Calculated properties

Bi2TiAlO6 in I4/m / MACE-MPA-0 (machine-learned potential) / lowest optical phonon at the zone centre (negative if imaginary) -59.46 cm⁻¹